DFT results

Task: estimate the r²SCAN+rVV10 result for the band of the O-H stretch of weakly hydrogen-bonded OH bonded to Si (the higher in wavenumber of 2 such; 2 modes per cell) at the reacting site before the step O-SiMe3* + AlMe3 → O-AlMe2* + SiMe4 (earlier: SiMe3(NMe2) binds at O-H and loses NMe2 as HNMe2) on OH-terminated α-cristobalite SiO$_2$(101) with 4.9 single Si-OH groups per nm² (1.6 nm² cell) (remark: such values missed their lab check in r2SCAN+rVV10).
Answer: harmonic wavenumber (intensity-weighted mean) 3751 cm-1 and harmonic wavenumber with D in place of H 2732 cm-1

Task: estimate the r²SCAN+rVV10 result for the band of the symmetric Hf-O stretch of O bonded to Hf and Si (mixed with the Si-O stretch of O bonded to Hf and Si; one mode per cell) at the reacting site after the step O-H* + O-HfCl3* → (O)2HfCl2* + HCl (earlier: HfCl4 binds at O-H and loses Cl as HCl) on 2×1-reconstructed (100) face of silicon with each row consisting of identically oriented OH–Si–Si–H dimers (1.2 nm² cell) (remark: the product may have lower forms).
Answer: harmonic wavenumber 531 cm-1 and harmonic wavenumber with D in place of H 541 cm-1

Task: estimate the GGA-PBEsol result for the band of the symmetric C-H stretch of CH3 bonded to N (2 modes per cell) at the reacting site after the step SiMe2(NMe2)2 → SiMe2(NMe2)* + NMe2* on adsorbate-free (0001) surface of the α polymorph of Al$_2$O$_3$ (1.4 nm² cell) (remark: such values missed their lab check in r2SCAN+rVV10; other bonds also changed, which the equation doesn't show; the product may have lower forms).
Answer: harmonic wavenumber (intensity-weighted mean) 2938 cm-1

Task: estimate the HSE06 at r²SCAN's lattice result for a pair made of Al at the Y position and N at the O position in cubic yttrium oxide [Ia$\bar{3}$] (charge 0, C1 symmetry, local vibrational mode: the 2nd highest of 2, mainly a stretch of O-Al) (remark: its lab check passed, but had no case like this; may lie within the host's longitudinal optical band).
Answer: harmonic wavenumber 634 cm-1

Q: What does rev-vdW-DF2 give for the band of the antisymmetric deformation of CH3 bonded to C (mixed with the scissor of CH2 bonded to C and N; 4 modes per cell) at the reacting site before the step O-SiH2(NEt2)* + H2O → O-SiH2(OH)* + HNEt2 (earlier: SiH2(NEt2)2 binds at O-H and loses NEt2 as HNEt2) on amorphous InGaZnO4 with 6.9 OH per nm² (1.2 nm² cell) (remark: such values missed their lab check in r2SCAN+rVV10; one small patch, and a learned potential made the glass)?
A: The harmonic wavenumber (intensity-weighted mean) is 1433 cm-1.

Task: estimate the PBEsol at r²SCAN's lattice result for C at the Al position in wurtzite aluminum nitride (charge 0, Cs symmetry, local vibrational mode: the 3rd highest of 3, mostly of atoms other than the defect's C, in a phonon gap) (remark: its lab check passed, but had no case like this).
Answer: harmonic wavenumber 577 cm-1

Q: What does HSE06 at r²SCAN's lattice give for Si on La's site next to interstitial H in hexagonal La2O3 [P-3m1] (charge 0, Cs symmetry, local vibrational mode: the 3rd highest of 7, shared by the defect's H and Si) (remark: its lab check passed, but had no case like this)?
A: The harmonic wavenumber (70-site cell, one k-point) is 882 cm-1.

Q: What does GGA-PBEsol give for the band of the skeletal bend at CH bonded to two C and Ru (mixed with the Ru-C stretch of CH bonded to two C and Ru; the lower in wavenumber of 2 such; one mode per cell) at the reacting site after the step C5H5* → C5H4* + H* (earlier: Cp is adsorbed alone) on bare Ru(0001) surface (1.0 nm² cell) (remark: such values missed their lab check in r2SCAN+rVV10; the product may have lower forms)?
A: The harmonic wavenumber is 618 cm-1.

Q: What does r²SCAN give for a pair made of C at the P position and P on the In site in zinc-blende indium phosphide (charge -1, C3v symmetry, local vibrational mode: the 3rd highest of 6, 2-fold degenerate, in a phonon gap) (remark: its lab check passed, but had no case like this)?
A: The harmonic wavenumber is 253 cm-1, the harmonic wavenumber (64-site cell, one k-point) is 254 cm-1 and the harmonic wavenumber (¹³C in place of ¹²C at the defect's C) is 252 cm-1.

Q: What does rev-vdW-DF2 give for the band of the bend of CH bonded to two C and Ir (the 3rd highest in wavenumber of 6 such; one mode per cell) at the reacting site after the step Pt(MeCp)Me3 → Pt(MeCp)Me2* + Me* on bare Ir(111) surface (1.0 nm² cell) (remark: such values missed their lab check in r2SCAN+rVV10; other bonds also changed, which the equation doesn't show; the product may have lower forms)?
A: The harmonic wavenumber is 1143 cm-1.

Q: What does HSE06 at r²SCAN's lattice give for a pair made of H at an interstitial site and H at an interstitial site in zinc-blende silicon carbide (3C polytype, charge 0, Cs symmetry, local vibrational mode: the highest of 5, mainly a stretch of C-H) (remark: rough, as the stretch pulls hard on its neighbours)?
A: The harmonic wavenumber is 3286 cm-1.

Q: What does RPBE give for P on Se's site in 2H-WSe2 [P63/mmc] (2H polytype, at the measured lattice, charge -1, C3v symmetry, local vibrational mode: the highest of 2)?
A: The harmonic wavenumber is 375 cm-1.

Task: estimate the RPBE at r²SCAN's lattice result for H at an interstitial site in rhombohedral lanthanum aluminate [R$\bar{3}$c] (charge -1, Ci symmetry, local vibrational mode: the 3rd highest of 3).
Answer: harmonic wavenumber (80-site cell, one k-point) 1071 cm-1

Task: estimate the PBEsol at r²SCAN's lattice result for a pair made of Si at the Zr position and F at an interstitial site in m-zirconia (charge -1, C1 symmetry, local vibrational mode: the highest of 4, shared by the defect's Si and F) (remark: its lab check passed, but had no case like this).
Answer: harmonic wavenumber 1038 cm-1

Task: estimate the HSE06 at r²SCAN's lattice result for a pair made of N at the O position and Si at the In position in cubic indium oxide (charge +4, C1 symmetry, local vibrational mode: the highest of 6 found about its light atoms, shared by the defect's Si and N) (remark: its lab check passed, but had no case like this; the defect has a further local mode, which wasn't calculated).
Answer: harmonic wavenumber 1054 cm-1

Q: What does r²SCAN+rVV10 give for the band of the Hf-Cl stretch of Cl bonded to Hf (mixed with the antisymmetric Hf-O stretch of OH bonded to two Hf; Hf-O stretch of OH bonded to two Hf; 2 modes per cell) at the reacting site before the step O-H* + O-HfCl3* → (O)2HfCl2* + HCl (earlier: HfCl4 binds at O-H and loses Cl as HCl) on HfO$_2$ (amorphous, surface OH: 6.7 nm⁻²) (1.2 nm² cell) (remark: such values missed their lab check in r2SCAN+rVV10; one small patch, and a learned potential made the glass; less sure, as it couples to atoms that were held)?
A: The harmonic wavenumber (intensity-weighted mean) is 371 cm-1 and the harmonic wavenumber with D in place of H is 355 cm-1.

Task: estimate the r²SCAN result for Be on Ga's site in CuAu-I ordered InGaAs2 [P-4m2] (In and Ga in alternate (001) planes (the real alloy is mostly random), charge -1, D2d symmetry, local vibrational mode: the highest of 2, 2-fold degenerate).
Answer: harmonic wavenumber 427 cm-1 and harmonic wavenumber (64-site cell, one k-point) 431 cm-1

Q: What does PBEsol at r²SCAN's lattice give for a pair made of As on the Ga site and C at the As position in zinc-blende gallium arsenide (charge +1, C3v symmetry, local vibrational mode: the 2nd highest of 2, mainly a stretch of As-C)?
A: The harmonic wavenumber (64-site cell, one k-point) is 478 cm-1.

Task: estimate the rev-vdW-DF2 result for the band of the antisymmetric Mo-O stretch of O bonded to three Mo (the higher in wavenumber of 2 such; one mode per cell) at the reacting site after the step OH* → O* + H* (earlier: OH is adsorbed alone) on bare Mo(110) surface (1.1 nm² cell) (remark: such values missed their lab check in r2SCAN+rVV10; the product may have lower forms).
Answer: harmonic wavenumber 399 cm-1

Q: What does HSE give for a pair made of substitutional N and substitutional Sn in diamond-cubic germanium (at the measured lattice, charge +1, C3v symmetry, local vibrational mode: the highest of 2)?
A: The harmonic wavenumber (64-site cell, one k-point) is 440 cm-1.

Q: What does r²SCAN give for a pair made of Na at the Ca position and O at the F position in calcium fluoride [Fm$\bar{3}$m] (charge +2, Cs symmetry, local vibrational mode: the highest of 2, mainly a stretch of F-O) (remark: the structure may be metastable in r2SCAN; the structure changed as it relaxed)?
A: The harmonic wavenumber is 899 cm-1, the harmonic wavenumber (72-site cell, one k-point) is 904 cm-1 and the harmonic wavenumber (¹⁸O in place of ¹⁶O at the defect's O) is 871 cm-1.

Task: estimate the PBEsol at r²SCAN's lattice result for a pair made of Al at the Ga position and interstitial N in α-gallium nitride (charge 0, C1 symmetry, local vibrational mode: the 2nd highest of 6, shared by the defect's Al and N).
Answer: harmonic wavenumber 794 cm-1

Task: estimate the r²SCAN+rVV10 result for a gain peak (mostly the N-H stretch of hydrogen-bonded NH2 bonded to Si; the lower in wavenumber of 2 such) in the infrared difference spectrum (after less before, reacting groups only, field normal to the surface, 20 cm-1 line width) of the step N-HfCl(NH2)2* + NH3 → N-Hf(NH2)3* + HCl (earlier: HfCl4 binds at N-H and loses Cl as HCl, then NH3 replaces the grafted group's Cl with NH2, releasing HCl (twice)) on β-Si$_3$N$_4$(0001) (NH$_2$: 6.0 nm⁻², NH: 6.0 nm⁻²) (1.5 nm² cell) (remark: such values missed their lab check in r2SCAN+rVV10; the product may have lower forms).
Answer: harmonic wavenumber 3232 cm-1

Q: What does r²SCAN give for interstitial N in C [Fd-3m] (charge -1, C2v symmetry, local vibrational mode: the highest of 2, mainly a stretch of C-N)?
A: The harmonic wavenumber is 1868 cm-1, the harmonic wavenumber (¹⁵N in place of ¹⁴N at the defect's N) is 1843 cm-1 and the harmonic wavenumber (¹³C in place of ¹²C at a C 1.27 Å from the defect's N) is 1827 cm-1.

Task: estimate the PBEsol at r²SCAN's lattice result for N on Se's site next to a vacancy of Se in zinc-blende ZnSe [F-43m] (charge -1, Cs symmetry, local vibrational mode: the highest of 4, mainly a stretch of Zn-N) (remark: the structure may be metastable in r2SCAN).
Answer: harmonic wavenumber (64-site cell, one k-point) 583 cm-1

Task: estimate the GGA-PBEsol result for the band of the antisymmetric deformation of CH3 bonded to Si (mixed with the antisymmetric deformation of CH3 bonded to N; 7 modes per cell) at the reacting site after the step SiMe3(NMe2) → SiMe3* + NMe2* on bare InAs(110) (1.6 nm² cell) (remark: the product may have lower forms).
Answer: harmonic wavenumber (intensity-weighted mean) 1368 cm-1

Q: What does PBEsol at r²SCAN's lattice give for a pair made of Na at the Sn position and H at an interstitial site in α-tin monoxide (charge 0, C1 symmetry, local vibrational mode: the 2nd highest of 3, a bend or wag of H across its bond to O)?
A: The harmonic wavenumber is 886 cm-1.

Q: What does rev-vdW-DF2 give for the band of the bend of SiH bonded to two Ge and Si (2 modes per cell) at the reacting site after the step AsH3(g) → AsH2* + H* (at the two atoms of one dimer (bare Si and bare Si)) on clean Si$_{0.25}$Ge$_{0.75}$(001) (2 × 1) (2.5 nm² cell) (remark: the product may have lower forms)?
A: The harmonic wavenumber (intensity-weighted mean) is 583 cm-1.